Simulation summary

## InBr₂F in C2/m, #12
r2SCAN+rVV10 results
E_f: -1.6 eV per atom

## C₁₃H₁₉NO₃ in P2₁, #4
r2SCAN+rVV10 results
electron effective mass mn* (density of states): 2.5 m_0
Nc at 300 K: 1e+20 cm⁻³
energy separation to the next conduction band: 0.53 eV
hole effective mass: 11 m_0
density of states effective mass of holes: 10 m_0
300 K effective density of valence-band states NV: 8.1e+20 cm⁻³